Formula, Symmetry, Case, Functional, Remark, Result
amorphous SiO2 with 4.1 OH per nm², -, "reaction [C4H7O2]* + HfCl4 → Cl* + [C4H7O2]HfCl3 at a full inhibitor layer of butanoic acid (bound by nPrCOOH + OH* → C4H7O2* + H2O; 3.4 per nm²), 1.45 nm² cell", optB88-vdW//r2SCAN+rVV10, not checked against measurements; one patch of a glass that a learned potential made; the separated products may be too high; the slab has a lower form, "reaction energy to the fully separated products, referenced to the separated reactants 0.61 eV"
pair of neutral V and Ni atoms in vacuum, -, "lowest-lying state found, measured from the free-atom dissociation limit", scalar-relativistic Hartree-Fock, not checked against measurements, interatomic potential at 1.1 Å 43.11 eV; interatomic potential at 1.2 Å 28.23 eV; interatomic potential at 1.3 Å 19.56 eV; interatomic potential at 1.4 Å 14.51 eV; interatomic potential at 1.5 Å 11.01 eV; interatomic potential at 1.6 Å 8.450 eV
beta-Ga2O3, -, "Pt at the Ga position, at the Ga site with 6 O neighbors (average distance 2.00 Å), spin moment 1 μB in the 0 charge state and 0 μB in the -1 charge state", HISS, "the host also self-traps holes; such barriers missed their lab check, and real ones can be far lower", classical barrier for hole capture at charge state -1 (configuration-coordinate diagram) 2.48 eV; Marcus barrier height for hole trapping at the defect with charge -1 1.49 eV
reaction CH3C(CH2)CH3* + O* → CH3C(CH2)CH2* + OH* on the Mo(321) surface, -, -, r2SCAN+rVV10//rev-vdW-DF2, not checked against measurements, "reaction energy relative to isolated adsorbed species, without coadsorbate interactions -0.19 eV"
the aqueous cleavage of the Ge-Si bond of GeH(SiH3)F-SiH3 (a cluster model of SiGe) by HF, -, "3 further explicit waters, etchant at 1 mol/L, associative path", ωB97M-V/SMD//B3LYP-D4, this method missed its lab check; the change with temperature is unreliable; ωB97M-V's barriers for Ge and SiGe are far above those from measured etch rates, Gibbs energy of activation at 80 °C taken as the largest increase from the reactants or any preceding minimum 163.5 kJ/mol; log10 of the pseudo-first-order Eyring rate constant per bond in s⁻¹ at 80 °C and 1 mol/L etchant -11.3
amorphous phase of In-Ga-Zn-O with 2:1:1 cation stoichiometry, -, "O atom (bonded to 1 In, 1 Ga and 2 Zn; 3.06 Å from the defect) at an O vacancy (charge +2; the missing O was bonded to 1 In, 2 Ga and 1 Zn; nearest metals Ga at 2.1 Å, Ga at 2.2 Å, In at 2.7 Å, Ga at 3.0 Å and Zn at 3.1 Å)", r2SCAN meta-GGA, "not checked against measurements; a learned potential made the glass; includes a lasting rearrangement of the glass; without the cell's charged background, about 0.2 eV higher per unit of positive charge; with the core hole its sign may differ", "initial-state O 1s core-level shift (CLS) from the mean O binding energy in the defect-free film 0.08 eV; ΔEB(O 1s, initial state) with respect to the same site in the defect-free cell 0.17 eV"
low-density amorphous structure of InGaZnO4 at 5.24 grams per cubic centimetre, -, "O atom (bonded to 2 In and 2 Zn; to 2 In and 1 Zn without the defect; 3.00 Å from the defect) at an O vacancy holding two H (charge 0; as two H on metals; the missing O was bonded to 2 Ga and 2 Zn; nearest metals Ga at 1.8 Å, Zn at 2.1 Å, Ga at 2.7 Å, Zn at 2.7 Å and Zn at 3.6 Å)", HSE06 on r2SCAN geometries, such values missed their lab check; a learned potential made the glass; includes a lasting rearrangement of the glass, ¹⁷O C_Q 2.94 MHz
gas-phase reaction MoOF4 + cyclo[NHSiH2NHSiH2] → MoO(NHSiH2NHSiH2F)F3, -, second reactant: a molecular model of a silazane ring of two Si; surface modeled: silicon nitride, transition-state theory with Eckart tunneling on ωB97M-V//ωB97X-D3(BJ), "not checked against measurements; a structure keeps a stray imaginary mode; overstated, as the saddle lies below the reactants", decadic logarithm of the reaction rate constant in cm³ per molecule per second at 100 °C in the high-pressure limit -10.1; decadic logarithm of the reaction rate constant in cm³ per molecule per second at 200 °C in the high-pressure limit -11.0; decadic logarithm of the reaction rate constant in cm³ per molecule per second at 300 °C in the high-pressure limit -11.7; decadic logarithm of the reaction rate constant in cm³ per molecule per second at 400 °C in the high-pressure limit -12.1
"cleavage of the N,N'-dimethylacetamidinate ligand from RuO(Me-amd) adsorbed on Ru(10-11) (both fragments remaining adsorbed)", -, "Me-amd: N,N'-dimethylacetamidinate", optB88-vdW//rev-vdW-DF2, this method puts whole depositions too far uphill, "reaction energy relative to isolated adsorbed species, without coadsorbate interactions -0.01 eV"
amorphous TiO2 surface bearing 4.1 OH groups per nm², -, "reaction O-H* + Ru(tmm)(CO)3 → O-Ru(CO)3(tmm·H)* (Ru(tmm)(CO)3 = tricarbonyl(trimethylenemethane)ruthenium) at a full inhibitor layer of ethanol (bound by EtOH + OH* → C2H5O* + H2O; 4.1 per nm²), less one molecule per cell,, cell footprint 1.46 nm²", rev-vdW-DF2//r2SCAN+rVV10, not checked against measurements; one patch of a glass that a learned potential made, "apparent barrier (transition state vs. separated reactants) 0.96 eV; ETS − EIS, with the adsorbed state as initial state (IS) 1.48 eV; change in transition-state energy due to the inhibitor (inhibited − uninhibited, most favorable site on each) 0.61 eV; reaction energy before product desorption, relative to the separated reactants -0.21 eV"
dissociative electron attachment to gas-phase Sb(SH) giving Sb⁻ + SH, -, -, PBE0-D3(BJ)//ωB97X-D3(BJ), not checked against measurements, thermochemical threshold at 0 K 1.39 eV
α-Al2O3, R-3c, "Be on Al's site, charge +1, C1 but nearly C3 symmetry, local vibrational mode: the 2nd highest of 2", RPBE at r2SCAN's lattice, "its lab check passed, but had no case like this; may lie within the host's longitudinal optical band", harmonic wavenumber ν̃ 906 cm^-1
rutile SnO2, -, Co at the Sn position, HSE06 hybrid DFT, -, "r_min(Co–O), charge state q = -2 2.08 Å; cobalt displacement from the lattice site in the -2 charge state 0.00 Å"
a free-standing (001) film of 7 cation layers cut from tetragonal (P42/nmc) HfO2, -, "indexed on a 3.6 × 3.6 × 5.2 Å cell, bare", one-shot HSE06 on r2SCAN+rVV10 orbitals and geometries, not checked against measurements; the k-mesh can miss a band edge, Eea relative to the bulk conduction-band edge (mean of both sides) 2.70 eV
cubic Sc-Al compound ScAl, "Pm-3m, No. 221", "Sc randomly substituted for Al, concentration 12% on the aluminum sublattice, 6.1 per 100 sites overall", LDA on PBEsol geometries, "run without spin, though such a defect may be magnetic", N(EF) 0.78 states/(eV atom)
cubic Ru-Al compound RuAl, "Pm-3m, No. 221", "O interstitial, ground-state configuration, O adjacent to 2 Al and 4 Ru", r2SCAN meta-GGA, -, lowest of the three local vibrational mode energies of O (host atoms fixed) 50 meV; ħω_2 of O in the frozen host (ω1 ≤ ω2 ≤ ω3) 50 meV; highest vibrational mode energy ħω of O (host atoms fixed) 77 meV
Al7BN8, Cm, "interstitial O, an ordered alloy", DD-RSH-CAM, a lower state may be missing; the guest may have taken a host atom's site; this method missed its lab check, double donor level (2+/+) above Ev 1.61 eV; double donor level (2+/+) below Ec 4.31 eV; donor level (+/0) above Ev 2.44 eV; donor level (+/0) below Ec 3.48 eV; transition level (0/2−) above Ev 3.69 eV; transition level (0/2−) below Ec 2.22 eV
gaseous Se(nPr)2, -, -, PBE0-D3(BJ), -, permanent electric dipole moment 1.73 D; E_HOMO -5.93 eV; calculated E_gap (HOMO-LUMO) 5.69 eV; ZPVE 496.4 kJ/mol; S°(298 K) 415 J/(mol K); harmonic ν̃ of the most intense IR band 3123 cm^-1
the gas-phase dissociative ionization e⁻ + SiH3(NC4H8) → SiH2(NC4H8)⁺ + H + 2 e⁻, -, ligand: pyrrolidino, PBE0-D3(BJ)//ωB97X-D3(BJ), not checked against measurements, thermochemical threshold at 0 K 9.80 eV
amorphous SiOCN with 11% H (modelled as Si40O40N18C10H14), -, "reaction Si-N + HCl → Si-Cl + H-N of one molecule with one Si-N bond, at one 1.72 Å bond picked as typical, with the attacked Si bonded to 2 O and 2 N, and the leaving N to 3 Si at angles of 122° and 127° to the bond", r2SCAN+rVV10, the glass is a bond-switching model; the attacked bond doesn't fully break, ZPE correction to the barrier measured from the separated reactants (free gas and empty glass) 0.01 eV; ZPE correction to the reaction energy (from the gas-phase molecule and pristine glass) 0.16 eV
hydrolysis of the Si–H bond of the silicon cluster model Si(SiH3)3-H in water, -, "model with 3 extra explicit waters, reacting associatively in pure water", ωB97M-V/C-PCM//B3LYP-D4, this method missed its lab check, "Gibbs energy of activation at 25 °C taken as the largest increase from the reactants or any preceding minimum 155.5 kJ/mol; log10 k (Eyring, per bond, k in s⁻¹, 25 °C, pure water) -14.5"
"gaseous tris(N,N'-diisopropylformamidinato)indium (In(iPr-fmd)3)", -, "C atom (bonded to 3 H and C; one of 12 alike), isolated molecule", PBEsol ΔSCF on r2SCAN+rVV10 geometries, "its lab check passed, but lacked some of these elements", "C 1s CEBE (vs. vacuum, calibrated to one measured line) 289.83 eV; ΔBE(C 1s) vs. gas-phase CH4 (reference C bonded to 4 H) -1.01 eV"
gaseous COI2, -, name: diiodooxocarbon, ωB97M-V//ωB97X-D3(BJ), -, I 5p contribution to the hole orbital after ionisation without geometry relaxation 99 %; root-mean-square radius of the orbital emptied on vertical ionisation 2.3 Å
dissociation of adsorbed CH3NCCH2 into adsorbed CH2CNCH2 and an adsorbed H atom on Si-terminated IrSi(011) (axes b < a < c), -, -, optB88-vdW//rev-vdW-DF2, not checked against measurements, "reaction energy relative to isolated adsorbed species, without coadsorbate interactions 0.84 eV"